germanium difluoride (GeF$_2$) (P2$_1$2$_1$2$_1$, #19), compare: mixture by DFT-LDA → DFT-LDA bandgap E$_g$ 3.93 eV
SrCdAsH (R-3m) by r2SCANh → calculated E$_g$^dir 1.95 eV, crystal density 5.04 g cm⁻³